DFT results

- corundum (Al₂O₃), Al vacancy (V_Al), charge -2, spin 1/2, about C1 symmetry, nucleus: O with 4 Al at 1.86 to 2.04 Å, 2.5 Å from the atom with the most spin: DD-PBE0 on HSE06 geometries isotropic ¹⁷O hyperfine coupling a -17.3 MHz, axial ¹⁷O hyperfine coupling b (A∥ = a + 2b) -16.1 MHz, net spin on the atom (in its Voronoi cell) 0.088 electrons